At the r²SCAN level, hexagonal YZrNi₄Ga₂ (space group P-6m2) shows a ρ_calc of 7.546 g/cc, a nearest-neighbor distance averaged over all atoms of 2.511 Å, an a-axis lattice constant of 4.084 Å, a lattice parameter c of 8.443 Å and a ⟨dNN⟩ (Y site, 8-fold coordination) of 2.866 Å. At the r²SCAN level, KSr2O6I (space group R-3) (+1.5% biaxial strain in the (11-20) plane) (remark: doubtful: the cells may differ in a second way, such as a distortion that only some of them made, so their differences needn't come from the stated change) shows a ρ_calc of 4.667 g/cc, a nearest-neighbor distance averaged over all atoms of 2.071 Å, a shortest bond length from K to its first coordination sphere of 2.494 Å, a maximum distance from K to its first-shell neighbors of 2.681 Å and a (11-20) out-of-plane strain of -2.051 %. According to r²SCAN, Al5PSb4 (space group R3m) has a ρ_calc of 3.933 g/cc, a nearest-neighbor distance averaged over all atoms of 2.578 Å, an a-axis lattice constant of 4.270 Å, a lattice parameter c of 52.39 Å and a ⟨dNN⟩ (Al site, 4-fold coordination) of 2.618 Å. At the r²SCAN level, monoclinic Sc₄SeS₅ (space group Pm) shows a ρ_calc of 3.090 g/cc, a nearest-neighbor distance averaged over all atoms of 2.525 Å, an a-axis lattice constant of 6.504 Å, a unit-cell edge length b of 3.757 Å, a lattice parameter c of 9.459 Å and a β (conventional cell) of 103.0 degrees. At the r²SCAN level, orthorhombic MgZnLa₄N₄ (space group Cmmm) shows a ρ_calc of 6.225 g/cc, a nearest-neighbor distance averaged over all atoms of 2.233 Å, an a-axis lattice constant of 5.330 Å, a unit-cell edge length b of 13.16 Å, a lattice parameter c of 5.334 Å and a mean bond length at the Mg site for 2-fold coordination of 2.123 Å. According to r²SCAN, orthorhombic ZnIn₂O₄ (space group Imma) has a ρ_calc of 6.738 g/cc, a nearest-neighbor distance averaged over all atoms of 2.094 Å, an a-axis lattice constant of 6.252 Å, a unit-cell edge length b of 6.381 Å, a lattice parameter c of 8.871 Å and an average distance from the In site to its first coordination shell of 2.128 Å. At the r²SCAN level, rhombohedral Ir₃Sn₂Pb (space group R32) shows a ρ_calc of 14.17 g/cc, a nearest-neighbor distance averaged over all atoms of 2.694 Å, an a-axis lattice constant of 6.989 Å, a lattice parameter c of 16.98 Å, a mean bond length at the Sn site for 6-fold coordination of 2.705 Å and a mean bond length at the Pb site for 6-fold coordination of 2.768 Å. According to r²SCAN, Al4B2N4AsP (space group Cm) has a ρ_calc of 3.539 g/cc, a nearest-neighbor distance averaged over all atoms of 1.788 Å, an a-axis lattice constant of 5.647 Å, a unit-cell edge length b of 9.221 Å, a lattice parameter c of 5.646 Å and a β (conventional cell) of 111.5 degrees. At the r²SCAN level, hexagonal TiNiGe (space group P-62m) shows a ρ_calc of 7.240 g/cc, a nearest-neighbor distance averaged over all atoms of 2.459 Å, an a-axis lattice constant of 6.207 Å, a lattice parameter c of 3.696 Å and a mean bond length at the Ni site for 4-fold coordination of 2.392 Å. As measured, TiNiGe (NiTiSi type, Pnma) has a density of 7.11 g/cm³ (293 K, X-ray density, X-ray diffraction). At the r²SCAN level, monoclinic SnSi₄Ge₂C (space group Pm) shows a ρ_calc of 4.135 g/cc, a nearest-neighbor distance averaged over all atoms of 2.183 Å, an a-axis lattice constant of 6.211 Å, a unit-cell edge length b of 3.781 Å, a lattice parameter c of 6.641 Å and a β (conventional cell) of 90.13 degrees. At the rVV10 level, NbTiS3Te (space group P3m1) shows a ρ_calc of 4.634 g/cc, a nearest-neighbor distance averaged over all atoms of 2.536 Å, an a-axis lattice constant of 3.455 Å, a lattice parameter c of 12.64 Å and a ⟨dNN⟩ (Ti site, 3-fold coordination) of 2.398 Å. At the r²SCAN level, zinc-blende SiGe (biaxially strained by -1.2% in the (110) plane) shows a ρ_calc of 4.001 g/cc, a nearest-neighbor distance averaged over all atoms of 2.379 Å, a shortest bond length from Ge to its first coordination sphere of 2.379 Å, a maximum distance from Ge to its first-shell neighbors of 2.393 Å and a (110) out-of-plane strain of 0.543 %. According to r²SCAN, Mg2Al2O5 (space group Ima2) has a ρ_calc of 3.485 g/cc, a nearest-neighbor distance averaged over all atoms of 1.833 Å, an a-axis lattice constant of 13.15 Å, a unit-cell edge length b of 5.154 Å, a lattice parameter c of 5.132 Å and a ⟨dNN⟩ (Mg site, 7-fold coordination) of 2.254 Å. According to HSE06+D3, tetragonal GeCl₄ (space group I-42m) has a ρ_calc of 2.180 g/cc, a nearest-neighbor distance averaged over all atoms of 2.111 Å, an a-axis lattice constant of 5.605 Å, a lattice parameter c of 10.40 Å and a ⟨dNN⟩ (Ge site, 4-fold coordination) of 2.111 Å. According to r²SCAN, tetragonal LaBiO₂I₂ (space group P4mm) has a ρ_calc of 6.610 g/cc, a nearest-neighbor distance averaged over all atoms of 2.728 Å, an a-axis lattice constant of 4.093 Å, a lattice parameter c of 9.505 Å and an average distance from the I site to its first coordination shell of 3.811 Å. According to r²SCAN, cubic CoSnSb (space group F-43m) has a ρ_calc of 8.392 g/cc, a nearest-neighbor distance averaged over all atoms of 2.680 Å, an a-axis lattice constant of 6.188 Å and a ⟨dNN⟩ (Co site, 8-fold coordination) of 2.680 Å. At the HSE06 level, FeSi-type RuSi (space group P213) (+2.25% biaxial strain in the (001) plane) shows a ρ_calc of 8.156 g/cc, a nearest-neighbor distance averaged over all atoms of 2.374 Å, a shortest bond length from Ru to its first coordination sphere of 2.374 Å, a maximum distance from Ru to its first-shell neighbors of 2.908 Å and a (001) out-of-plane strain of -2.109 %. Experimentally, unstrained RuSi (FeSi type, P213) has a density of 8.25 g/cm³. At the PBEsol level, monoclinic Mg₃HfZr₅N₃ (space group Cm) shows a ρ_calc of 5.938 g/cc, a unit-cell edge length b of 9.739 Å, a β (conventional cell) of 103.9 degrees, a mean bond length at the Zr site for 3-fold coordination of 2.247 Å and a mean bond length at the Hf site for 3-fold coordination of 2.202 Å. At the HSE06 level, tetragonal ZnSc₂ZrN₄ (space group I-4) shows a ρ_calc of 4.460 g/cc, a nearest-neighbor distance averaged over all atoms of 2.079 Å, an a-axis lattice constant of 4.841 Å, a lattice parameter c of 9.613 Å and a ⟨dNN⟩ (Zr site, 4-fold coordination) of 2.067 Å. According to PBEsol, triclinic Ag₄Hg₂Si₂Te₅Se₃ (space group P1) has a ρ_calc of 6.495 g/cc, a nearest-neighbor distance averaged over all atoms of 2.497 Å, an a-axis lattice constant of 7.160 Å, a unit-cell edge length b of 7.355 Å, a lattice parameter c of 8.564 Å and a mean bond length at the Te site for 4-fold coordination of 2.707 Å. At the PBEsol level, Co2CuAl3 (space group C2/m) shows a ρ_calc of 6.171 g/cc, a nearest-neighbor distance averaged over all atoms of 2.455 Å, an a-axis lattice constant of 8.134 Å, a unit-cell edge length b of 5.689 Å, a lattice parameter c of 6.461 Å and a β (conventional cell) of 109.2 degrees. At the r²SCAN level, Ti2Ag3 (space group C2/m) shows a ρ_calc of 8.105 g/cc, a nearest-neighbor distance averaged over all atoms of 2.868 Å, an a-axis lattice constant of 9.130 Å, a unit-cell edge length b of 4.060 Å, a lattice parameter c of 6.441 Å and a β (conventional cell) of 134.0 degrees. According to r²SCAN, hexagonal Zr₄InO₂S (space group P-6m2) has a ρ_calc of 7.071 g/cc, a nearest-neighbor distance averaged over all atoms of 2.470 Å, an a-axis lattice constant of 3.204 Å, a lattice parameter c of 14.36 Å and a ⟨dNN⟩ (O site, 6-fold coordination) of 2.345 Å. According to r²SCAN, cubic CrIr₃ (space group Pm-3m) (biaxially strained by -1.5% in the (110) plane) has a ρ_calc of 19.37 g/cc, a nearest-neighbor distance averaged over all atoms of 2.651 Å, a shortest bond length from Cr to its first coordination sphere of 2.651 Å, a maximum distance from Cr to its first-shell neighbors of 2.712 Å and a (110) out-of-plane strain of 0.767 %.